the gas-phase reaction SiCl3N(C(CH3)(NCH3))(CH3) → SiCl3NC(CH3)(NCH3) + CH3 by RPBE//PBE0-D3(BJ) (remark: not checked against measurements) -> reaction enthalpy at 298 K 293.1 kJ mol⁻¹
gas-phase reaction Zn(iPr-amd)(C2H5) → Zn(CH3CH(CH3)NC(CH3)NH)(C2H5) + CH3CHCH2, iPr-amd: N,N'-diisopropylacetamidinate by optB88-vdW//PBE0-D3(BJ) (remark: not checked against measurements) -> reaction enthalpy at 298 K 73.5 kJ mol⁻¹
gas-phase reaction Al(C2H5)2(CH3) → Al(C2H5)2 + CH3 by ωB97M-V//PBE0-D3(BJ) (remark: not checked against measurements) -> reaction enthalpy at 298 K 355.5 kJ mol⁻¹
gas-phase reaction Zr(MeCp)2Me(OMe) + HF → Zr(MeCp)MeF(OMe) + MeCpH by ωB97M(2)//PBE0-D3(BJ) (remark: not checked against measurements) -> reaction enthalpy at 298 K -20.7 kJ mol⁻¹
gas-phase reaction MoI3 + NH3 → MoI2(NH2) + HI by ωB97M(2)//PBE0-D3(BJ) (remark: not checked against measurements) -> reaction enthalpy at 298 K 54.8 kJ mol⁻¹
gas-phase reaction cyclo[C(CH3)CH2CH2CH2CH] → MeCpH + H2, MeCpH: 1-methylcyclopentadiene by PBE0-D3(BJ) (remark: not checked against measurements) -> reaction enthalpy at 298 K 115.3 kJ mol⁻¹, reaction entropy change, ΔS$_r$, at 298 K and 1 bar 116 J/(mol K)
gas-phase reaction Bi(OtBu)3 + HF → BiF(OtBu)2 + tBuOH by r²SCAN-D4//PBE0-D3(BJ) (remark: not checked against measurements) -> reaction enthalpy at 298 K -46.7 kJ mol⁻¹
gas-phase reaction Al(EtCp)(CH3)2 → Al(EtCp) + C2H6 by PBE0-D3(BJ) (remark: not checked against measurements) -> reaction enthalpy at 298 K 53.7 kJ mol⁻¹, reaction entropy change, ΔS$_r$, at 298 K and 1 bar 122 J/(mol K)
gas-phase reaction HCl + Si(OCH3)(OSiH3)3 → CH3OH + SiCl(OSiH3)3, second reactant: a molecular model of a methoxy group; surface modeled: silica by CCSD(T)//ωB97X-D3(BJ) (remark: not checked against measurements) -> enthalpy of reaction at 298 K 22.0 kJ mol⁻¹
the gas-phase abstraction Ir(acac)(CO)2 + Cl → Ir(CH3C(O)CHC(CH2)O)(CO)2 + HCl, acac: acetylacetonate by PBE0-D3(BJ)//ωB97X-D3(BJ) (remark: the same calculation in ωB97M-V missed its lab check on transition metals' reaction enthalpies) -> enthalpy of reaction at 298 K -44.2 kJ mol⁻¹
gas-phase reaction NbCl5 + H2 → NbHCl4 + HCl by PBE0-D3(BJ) (remark: not checked against measurements) -> reaction enthalpy at 298 K 92.7 kJ mol⁻¹, ΔS(298 K, 1 bar) for the reaction 38 J/(mol K)
gas-phase reaction Al(NEtMe)3 → AlH(NEtMe)2 + MeN=CHMe by r²SCAN-D4//PBE0-D3(BJ) (remark: not checked against measurements) -> reaction enthalpy at 298 K 144.4 kJ mol⁻¹